Simulation summary

trigonal ordered Ga0.75Al0.25Se0.625S0.375 (P3m1), at 2 gigapascals / CAM-B3LYP / theoretical VBM–CBM gap 4.29 eV